First-principles data

At the r2SCAN meta-GGA level, a random alloy of Ti0.5Sc0.5Au4 (space group I4/m) shows a mean nearest neighbour distances (Ti–Au) of 2.87 Å and a mean nearest neighbour distances (Sc–Au) of 2.91 Å.